Computed values

Ge5Si2C5 (Pm)
functional: PBEsol
a-axis lattice constant: 5.887 angstrom
b: 3.273 angstrom
c-axis lattice parameter: 8.183 angstrom